{"formula": "Pb2ClF5", "sg": "#107", "xc": "vdW-DF", "remark": "doubtful: it relaxed to a cell whose proportions differ from the given one's by over 8%", "directional harmonic mean hole mass ⟨1/m_h*⟩⁻¹ [m_e]": 8.297, "Γ-point frequency of the computational cell's topmost phonon branch [cm^-1]": 449.0, "alloy formation enthalpy from the Fm-3m parent compounds PbF3 and PbCl3 [meV atom⁻¹]": -30.37}
{"formula": "cesium gold sulfide CsAuS", "sg": "#63", "xc": "HSE06", "ΔE_f [eV atom⁻¹]": -0.9}
{"formula": "Ga4N2PAs", "sg": "#25", "xc": "TM", "remark": "doubtful: the cell isn't fully relaxed", "cell volume per atom [A^3/atom]": 16}
{"formula": "Sc4LiCu intermetallic", "sg": "#65", "xc": "r2SCAN", "calculated band gap [eV]": 0.0}
{"formula": "two-layer pseudowollastonite (CaSiO3)", "sg": "C2/c", "case": "+2% biaxial strain in the (001) plane, other dimensions held", "xc": "LDA", "calculated minimum direct band gap [eV]": 4.719}
{"formula": "TiPtHg intermetallic", "sg": "#129", "case": "+3.6% shear strain between [100] and [001]", "xc": "PBEsol", "lowest zone-center optical phonon frequency (negative if imaginary) [cm^-1]": 46.28}
{"formula": "yttrium boride YB2", "sg": "#139", "xc": "PBEsol", "density [g/cm3]": 4.080, "mean nearest-neighbour (NN) spacing [Å]": 1.878, "unit cell dimension a [Å]": 3.682, "length of lattice vector c [Å]": 6.635, "average distance from the B site to its first coordination shell [Å]": 1.544, "experiment": "YB2 (AlB2 type, P6/mmm): density 5.07 g/cm³ (X-ray density)"}
{"formula": "Co2PtNi intermetallic", "sg": "#139", "case": "-3% biaxial strain in the (100) plane", "xc": "HSE06", "magnetic moment [μ_B/atom]": 1.4}
{"formula": "Cu2CdSnSe2Te2", "sg": "#42", "xc": "r2SCAN", "lowest zone-center optical phonon frequency (negative if imaginary) [cm^-1]": 44.67, "average κ_L at room temperature [W/mK]": 4.054, "orientation-averaged phonon thermal conductivity at room temperature for isotopically pure material [W/mK]": 4.090}
{"formula": "Cs3NaAu2AsP", "sg": "#6", "xc": "r2SCAN+D3(BJ)", "remark": "doubtful: it includes the strain energy of another functional's geometry", "ΔE_f [eV atom⁻¹]": -0.5}
{"formula": "WNb5 intermetallic", "sg": "#12", "xc": "PBEsol", "elastic-constant Debye temperature T_D [K]": 246.2}
{"formula": "La2ScAg intermetallic", "sg": "#99", "xc": "PET-OMat-S (machine-learned potential)", "remark": "without LO-TO splitting", "highest optical phonon frequency at Γ [cm^-1]": 153}